With r2SCAN, we obtain for Cr₂NbB₄ [Immm] a mean Bader charge on niobium atoms of 1.47 e, a mean Bader charge on chromium atoms of 0.90 e and a mean Bader charge on boron atoms of -0.82 e.
Calculations on Hf2Zn2Al [Cmmm] with r2SCAN yield a zz component of the Hf electric-field-gradient tensor in its principal axis system of -18.9 ×10²¹ V/m², a hafnium electric field gradient (EFG) asymmetry parameter of 0.20, a magnitude of the Hf quadrupole coupling constant of 1540 MHz, a highest nuclear quadrupole resonance frequency of hafnium of 329 MHz, a zz component of the Zn electric-field-gradient tensor in its principal axis system of 3.85 ×10²¹ V/m² and a zinc electric field gradient (EFG) asymmetry parameter of 0.50.
Calculations on CeRbTe₂ [R3̄m] with r²SCAN+rVV10 yield an unsigned on-site spin magnetic moment (Ce, w/ SOC) of 1.03 μB.
With r²SCAN+rVV10 shifted to the HSE06 gap, we obtain for AuCu₂CsS₂ [C2/m] a principal refractive index at 589 nm (axis inclined 7° to c) of 2.18, a refractive index for 589 nm light polarised parallel to the b-axis of 2.55 and a n(589 nm) nearly ⊥ bc of 2.75.
With HSE06, we obtain for CrMn₅O₁₂ [C2/m] a maximum absolute site-projected moment within Mn spheres of 2.71 μB and a maximum absolute site-projected moment within Cr spheres of 1.75 μB.
With r2SCAN, we obtain for SnSc₄AsSe₂ [P2/m] a bare conduction-electron plasma energy Ep of 3.56 eV, an unscreened plasma energy (minimum over polarisation directions) of 3.49 eV, a lowest volume plasmon energy Ep of 17.20 eV, a solar-weighted absorptance of an optically thick sample of 58 %, a visible light transmittance of a 10 nm film of 38 % and a bandwidth of hyperbolic dispersion of 0.00 eV.
Calculations on In₉Sc₂Sr [P4/mmm] with r2SCAN yield a Sr 4d PDOS at EF (states/eV/Sr atom) of 0.48, a Sc 3d PDOS at EF (states/eV/Sc atom) of 0.80, an In 5s PDOS at EF (states/eV/In atom) of 0.12 and an In 5p PDOS at EF (states/eV/In atom) of 0.29.
With r2SCAN, we obtain for Y₄AsS₂ [C2/m] a zz component of the As electric-field-gradient tensor in its principal axis system of -5.33 ×10²¹ V/m², an arsenic electric field gradient (EFG) asymmetry parameter of 0.87, a magnitude of the As quadrupole coupling constant of 40.1 MHz, a highest nuclear quadrupole resonance frequency of arsenic of 22.4 MHz, a zz component of the S electric-field-gradient tensor in its principal axis system of -1.28 ×10²¹ V/m² and a sulfur electric field gradient (EFG) asymmetry parameter of 0.07.
Calculations on HfZrAl2 [P4/mmm] with r2SCAN yield a real dielectric function ε1(633 nm) of 0.74 and an ε″(633 nm) of 16.
With r2SCAN, we obtain for Al₆Cu₃Rh [Pnnm] a zz component of the Rh electric-field-gradient tensor in its principal axis system of 2.23 ×10²¹ V/m² and a rhodium electric field gradient (EFG) asymmetry parameter of 0.08.
Calculations on PdNaCsSb₂ [Cmcm] with r²SCAN+rVV10 yield a me* of 0.74 m_e.
Calculations on rutile rhodium dioxide with HSE06 yield a calculated energy band gap of 0.00 eV.
Calculations on Ti3ZnC [Cmcm] with r2SCAN yield a mean Bader charge on titanium atoms of 1.25 e, a mean Bader charge on zinc atoms of -1.55 e and a mean Bader charge on carbon atoms of -2.21 e.
Calculations on Ag₈Cu₄Ca [I4/mmm] with r2SCAN yield an ωp of 6.70 eV, a Fermi-surface rms average of vF of 9.72 ×10⁵ m/s, a ρ·λ of 11.0 ×10⁻¹⁶ Ω m², a smallest intraband plasma frequency of 6.40 eV, a ħω_p (max) of 6.84 eV and a product of resistivity and electron mean free path along the most favourable axis of 10.9 ×10⁻¹⁶ Ω m².
Calculations on Cu₂RhY₂ [C2/m] with r2SCAN yield a cell volume per atom of 19.6 Å^3/atom.
With HSE06, we obtain for PaAgSrS₄ [Imma] a calculated energy band gap of 1.87 eV.